PBE+U gives strontium cobalt rhenium oxide (Sr₂CoReO₆) [No. 87] a maximum spin magnetic moment on a single atom of 2.480 Bohr magnetons.